Computed values

Calculations on KAlTi2O6 in C2/c with HSE yield a lattice constant a of 9.120 Å, a lattice constant b of 11.48 Å, a lattice constant c of 6.124 Å, a density of 2.886 g/cm³, a mean distance to the nearest neighbour of 1.876 Å and a β of the conventional cell of 112.3 °.
With r²SCAN, we obtain for Pt substituting for Co in VIrCoGa in F-43m (1 in 8) a lattice constant a of 5.954 Å, a mean distance from the doped site to its 8 nearest neighbours of 2.642 Å and a change in volume per atom of 1.168 %.
With GGA-PBEsol, we obtain for the Pd_Pt defect (12-fold site) in Pt5CrAs in P4/mmm, No. 123 (1 out of 20) a lattice constant a of 3.906 Å, a lattice constant c of 7.075 Å, a mean distance from the doped site to its 12 nearest neighbours of 2.751 Å and a change in volume per atom of -0.160 %.
With r²SCAN, we obtain for the Au_Pt defect in NiPtIrHf in Pmmm, No. 47 (1 out of 8) a lattice constant a of 3.828 Å, a lattice constant b of 3.871 Å, a lattice constant c of 4.010 Å, a mean distance from the doped site to its 12 nearest neighbours of 2.781 Å and a change in volume per atom of 0.316 %.
Calculations on Sn3Si5 in P3m1, No. 156 with r²SCAN yield a lattice constant a of 4.096 Å and a lattice constant c of 13.80 Å.
Calculations on the Nb_V defect (site 1 of 2) in V3CaSb4 in Fmmm, No. 69 (1 out of 12) with r²SCAN yield a lattice constant a of 5.616 Å, a lattice constant b of 9.818 Å, a lattice constant c of 24.19 Å and a change in volume per atom of 1.204 %.
With r²SCAN, we obtain for the Nb_Zr defect (7-fold site) in Sn4Zr5 in P6_3/mcm, No. 193 (1 out of 20) a lattice constant a of 8.792 Å, a lattice constant c of 5.958 Å, a mean distance from the doped site to its 7 nearest neighbours of 2.960 Å and a change in volume per atom of -0.709 %.
Calculations on Zn4Pt2Ba in P4_2/mnm, No. 136 with r²SCAN yield a lattice constant a of 7.940 Å and a lattice constant c of 4.103 Å.
Calculations on the Ge_In defect in In2BaSb in P4mm, No. 99 (1 out of 16) with r²SCAN yield a lattice constant a of 4.592 Å, a lattice constant c of 6.398 Å, a mean distance from the doped site to its 6 nearest neighbours of 3.108 Å and a change in volume per atom of -0.787 %.
Calculations on the S_P defect in Y8GeP3Se4 in R-3m, No. 166 (1 out of 6) with r²SCAN yield a lattice constant a of 8.093 Å, a lattice constant c of 20.08 Å, a mean distance from the doped site to its 6 nearest neighbours of 2.826 Å and a change in volume per atom of -0.431 %.
With r²SCAN, we obtain for the Rh_Ta defect in TiAl3-type Pd3Ta (1 out of 9) a lattice constant a of 3.898 Å, a lattice constant c of 7.963 Å, a mean distance from the doped site to its 12 nearest neighbours of 2.787 Å and a change in volume per atom of -0.374 %.
Calculations on CoHf3Ge2 in Pnma, No. 62 with r²SCAN yield a lattice constant a of 10.57 Å, a lattice constant b of 3.856 Å, a lattice constant c of 10.41 Å, a density of 11.58 g/cm³, a mean distance to the nearest neighbour of 2.506 Å and a shortest distance between two atoms of 2.363 Å.